Simulation summary

Compound & Space group & Case & Theory & Remark & Result \\
\hline
SiO$_{2}$ layer on the (001) surface of silicon & - & O vacancy (charge 0; 0.5 Å into the amorphous SiO2 from the interface; nearest its centre are Si at 1.3 Å, Si at 1.4 Å and O at 2.4 Å) in a stack & PBEsol on HSE06 geometries & atoms' shifts narrowly missed their lab check; one small model of the interface & initial-state Si 2p BE with the defect minus that without it, for one atom 3.4 Å from the defect center 0.07 eV; mean initial-state O 1s core-level shift (CLS) in binding energy due to the defect for 2 atoms at 3.7 Å from its centre 0.01 eV; mean initial-state Si 2p core-level shift (CLS) in binding energy due to the defect for 2 atoms at 3.7 Å from its centre 0.01 eV; initial-state Si 2p BE with the defect minus that without it, for one atom 3.8 Å from the defect center 0.09 eV; initial-state Si 2p BE with the defect minus that without it, for one atom 4.0 Å from the defect center 0.08 eV; mean initial-state O 1s core-level shift (CLS) in binding energy due to the defect for 2 atoms at 4.1 Å from its centre -0.01 eV \\
gas-phase reaction TaCl4(OiPr) → TaCl4(OH) + propene & - & - & CCSD(T)//PBE0-D3(BJ) & not checked against measurements & reaction enthalpy at 298 K 93.2 kJ mol⁻¹ \\
decomposition IrI$_{2}$* → IrI* + I* over Si-terminated IrSi(011), indexed with b < a < c & - & - & optB88-vdW//rev-vdW-DF2 & the same calculation in rev-vdW-DF2 missed its lab check & intrinsic activation energy of the surface step, from the adsorbed reactant 0.24 eV \\
decomposition of adsorbed CH2CNC to adsorbed CH2C and adsorbed CN on the Rh(111) surface & - & - & harmonic transition-state theory on optB88-vdW//rev-vdW-DF2 & the same calculation in rev-vdW-DF2 missed its lab check on barriers & log₁₀ of the forward rate constant k$_{f}$ (s⁻¹) at 200 °C 8.0; log₁₀ of the forward rate constant k$_{f}$ (s⁻¹) at 300 °C 8.9; log₁₀ of the forward rate constant k$_{f}$ (s⁻¹) at 400 °C 9.6; log10 of the reverse rate constant in s⁻¹ at 300 °C, per site at unit coverages 3.5 \\
L21 Ni$_{2}$VGa & - & DFT-r2SCAN optimised crystal structure & PBEsol + Boltzmann transport with a constant mean free path & the same calculation in r2SCAN missed its lab check; the lattice has imaginary phonons at 295 K in one or more functionals & single-band carrier concentration at 295 K from the absolute value of the mean R$_{H}$ 3.47 ×10²² cm⁻³; Hall mobility per nm of mean free path at 295 K 1.64 cm²/(V s) \\
lone Li atom on a substrate-free pristine 1H-WSe$_{2}$ single layer & - & - & HSE06+rVV10 on r²SCAN+rVV10 geometries & the same calculation in r2SCAN+rVV10 missed its lab check & E$_{b}$ at the lowest-energy site, relative to the free atom (positive = bound) 1.18 eV; transition-state energy for penetration relative to the free atom 1.61 eV \\
surface-bound SiH$_{3}$ on the Si-terminated (112) plane of tetragonal-phase WSi$_{2}$ & - & surface cell area 1.24 nm² & optB88-vdW//rev-vdW-DF2 & not checked against measurements; the surface itself rearranges & mean formation energy per adsorbate at 8.0 per nm², against SiH$_{4}$(g) and H$_{2}$(g) -0.35 eV \\
rutile TiO$_{2}$ supercell (8 formula units) with 1 V substituting for Ti and 1 N for O & - & space group Cm, lowest-energy configuration sampled, fully relaxed at zero pressure, a ≤ b in the parent rutile frame & GGA-PBEsol & the same calculation in PBEsol on the r2SCAN+rVV10 structure missed its lab check & high-frequency dielectric constant along a 7.51; high-frequency dielectric constant along b 7.51; ε$_{∞}$ (E ∥ c) 8.91 \\
Ni$_{5}$Al$_{3}$ & #65 & $\mathrm{Al_{i}}$ defect, in the setting with a < b & r²SCAN + transition-state theory with r²SCAN vibrations & this method missed its lab check on diffusion in compounds; its lowest form is Al on Ni's site plus Ni interstitial; a lower path may exist & log10 of the defect diffusion coefficient along the c axis in cm²/s at 300 °C -14.9 \\
CH$_{2}$C(N)CHO* + O* -> CH$_{2}$C(N)CO* + OH* on Cu (111) & - & - & optB88-vdW//rev-vdW-DF2 & not checked against measurements & energy of reaction with all species adsorbed separately 0.36 eV \\
platinum & #225 & freestanding 1.11 nm (110) film, 8-layer slab at 300 K, current in the [1$\bar{1}$0] direction & r²SCAN on rescaled PBEsol geometries & not checked against measurements & ballistic electrical conductance per unit transverse length 25.9 G₀/nm; ballistic conductance normalised to cross-sectional area 1.80 ×10¹⁵ S/m²; ballistic conductance per unit area relative to bulk 0.883; fraction of bulk conductivity at the same constant scattering time 0.725 \\
amorphous Al$_{2}$O$_{3}$ surface with an OH density of 7.2 nm⁻² & - & MoO2Cl2 adsorbed on a full inhibitor layer of hexamethyldisilazane (bound by SiMe3(NHSiMe3) + H* → SiC3H9* + SiC3H11N; 2.7 per nm²), 1.11 nm² supercell & transition-state theory on ωB97M-V//r²SCAN+rVV10 & not checked against measurements; one patch of a glass that a learned potential made; the slab has a lower form; with estimated vibrations & log10(k$_{des}$/s⁻¹) for molecular desorption at 250 °C 12.7 \\
Mo(N(CH3)2)3 adsorbed on Si-terminated tetragonal MoSi2(112) precovered with 15.7 Si per nm² & - & 1.65 nm² cell & rev-vdW-DF2 & this method missed its lab check on clean surfaces; the surface itself rearranges; an adsorbed state may be short-lived; the search may have missed a lower arrangement of the layer; the layer is metastable & energy of formation from Mo(s), CH$_{4}$(g), NH$_{3}$(g) and H$_{2}$(g) 4.55 eV; adsorption energy difference from the bare surface (positive if weaker) 1.54 eV \\
GaAs (F-43m) with Ge replacing 3.7% of the As atoms (8.1×10²⁰ cm⁻³) & - & periodic charge-neutral doping, pristine r2SCAN lattice constants & r²SCAN & not checked against measurements & computed strain-only band gap change ΔE$_{g}$ on doping -0.007 eV \\
O-site F dopant in amorphous InGaZnO (In/Ga/Zn = 1/3/6) & - & total charge +1, fluoride configuration, first shell of F: Ga/Zn/Zn at 1.86/2.02/2.34 Å & r²SCAN & a learned potential made the glass; a lower form of another sort isn't counted & harmonic wavenumber of the highest localised defect vibration (host immobilised) 471 cm-1; net atomic charge of that F from Bader analysis -0.79 e \\
hafnium lead carbide & #194 & DFT-r2SCAN optimised crystal structure & LAK + Boltzmann transport with a constant mean free path & the same calculation in r2SCAN missed its lab check; so anisotropic that a polycrystal's value can lie far from the mean & single-band carrier concentration at 295 K from the absolute value of the mean R$_{H}$ 5.19 ×10²² cm⁻³; Hall mobility per nm of mean free path at 295 K 0.917 cm²/(V s) \\